- HgTl2PbBr4 (space group C2/m): r2SCAN formation energy per atom -1.0 eV per atom
- PtNi₅ (space group P4/mmm): LDA (remark: doubtful: it includes the strain energy of another functional's geometry) formation energy per atom 0.0 eV per atom
- MoCo₄ (space group I4/m): optPBE-vdW formation energy per atom 0.0 eV per atom
- Cu₂SnSiP₄ (space group I4̄): r2SCAN+D3(BJ) formation energy per atom -0.1 eV per atom
- Be₄Te₃O (space group P4̄3m): rMS-RPBEl formation energy per atom -0.6 eV per atom
- Ti2TaMo3 (space group P4mm): TM formation energy per atom -0.1 eV per atom
- AgAuCuTaTe₄ (space group P222): LDA (remark: doubtful: it includes the strain energy of another functional's geometry) formation energy per atom -0.2 eV per atom
- Ag₃B (space group P6₃22): r2SCAN formation energy per atom 0.5 eV per atom
- As3GaN4 (space group P3m1): WC (remark: doubtful: it includes the strain energy of another functional's geometry) formation energy per atom 0.6 eV per atom
- MoRu (space group Pmmn): BLYP (remark: doubtful: it includes the strain energy of another functional's geometry) formation energy per atom 0.1 eV per atom
- Cu2SiSeTe2 (space group Cmc21): LDA (remark: doubtful: it includes the strain energy of another functional's geometry) formation energy per atom -0.1 eV per atom
- NaAg₃TiS₄ (space group P4̄3m): r2SCAN formation energy per atom -0.8 eV per atom
- NaAg3Sr2S4 (space group Cm): PBEsol formation energy per atom -1.1 eV per atom
- CsRbCdZn₂O₄ (space group Cm): LDA (remark: doubtful: it includes the strain energy of another functional's geometry) formation energy per atom -1.5 eV per atom
- Cd₂HgS₂Te (space group Imm2): mBEEF formation energy per atom -0.5 eV per atom
- Sn₄S₆TeSe (space group P3m1): r2SCAN+D3(BJ) formation energy per atom -0.5 eV per atom
- MgZn3S2Se2 (space group R3m): HSE06 formation energy per atom -1.1 eV per atom
- CaRhNiPb₂ (space group I4̄m2): r2SCAN formation energy per atom -0.2 eV per atom
- Ta2WVP4 (space group P-6m2): vdW-DF2 formation energy per atom -0.5 eV per atom
- YBi₃Se₄F₄ (space group P3m1): HSE06+D3(BJ) formation energy per atom -1.8 eV per atom
- K₂PdSe₂ (space group Cmc2₁): r2SCAN formation energy per atom -1.0 eV per atom
- B₅N₂PAs₂ (space group R3m): HSE06 formation energy per atom 0.0 eV per atom
- MgGa₂Se₄ (space group R3̄m): r2SCAN+rVV10 formation energy per atom -0.9 eV per atom
- IrCu2Al (space group F-43m): r2SCAN formation energy per atom -0.4 eV per atom